Simulation summary

Nb₂GeC MAX phase (space group P6₃/mmc) by r2SCAN+rVV10 => modulus of rigidity (G) 110 GPa, elastic modulus (E) 282 GPa
ordered Ga₀.₅Al₀.₅N (space group Pna2₁) by r2SCAN => mean atomic volume 10.9 Å³ per atom
UZr23CO23N16 (space group Pm) by r2SCANh => E_f -2.83 eV/atom
LiMg₂InTe₄ (space group I4̄) by HSE06+D3 => calculated min. direct gap 2.56 eV, calculated Eg^SOC 2.26 eV, mass per unit volume 4.48 g/cc, signed distance to the hull of all other phases (positive above) 38 meV/atom